DFT results

We ran transition-state theory on PBEsol on a single Co adatom on the Cu(100) surface alloy with 25 at.% Mn in the outermost layer (remark: not checked against measurements; a lower route may have been missed; the added element's arrangement is assumed; the prefactor is assumed, and may be tenfold off) and found that its exchange frequency per pathway with a surface atom at 25 °C is 0.0081 s⁻¹ and its exchange frequency per pathway with a surface atom at 100 °C is 7.4 s⁻¹.